Simulation summary

DFT-r2SCAN gives LaMgIrZn2 (Imm2) a plasma frequency of 4.33 eV, a rms Fermi velocity of 5.81 ×10⁵ m/s, a resistivity times mean free path of 16.4 ×10⁻¹⁶ Ω m², a lowest plasma frequency of 4.10 eV, a highest plasma frequency of 4.50 eV and a resistivity times mean free path along best axis of 14.9 ×10⁻¹⁶ Ω m².
r²SCAN+rVV10 predicts that Li2Al2Te3Se (C2) has a distance to the next valence band of 0.14 eV.